DFT results

ScAuPd$_4$ (space group F$\bar{4}$3m, cubic), fixed ErAuPd$_4$ cell / PET-OMat-S (machine-learned potential) / longitudinal acoustic velocity (polycrystalline average) 4.119 km s⁻¹ / shear sound speed (polycrystalline) 2.065 km s⁻¹ / Debye temperature derived from elastic moduli 265.2 K